Calculated properties

When NaAmPO4 (P3m1) is calculated with r2SCAN meta-GGA, the V/N is 13.0 Å^3/atom.

When SrPt₄Si₁₂ (Im3̄) is calculated with r2SCAN meta-GGA, the R(450 nm) is 43 %, the R(550 nm) is 41 %, the R(633 nm) is 50 % and the R(650 nm) is 53 %.